Simulation summary

We ran r2SCAN meta-GGA on YHf2H6 in I4/mmm, No. 139 and found that its mean atomic volume is 9.5 Å3/atom.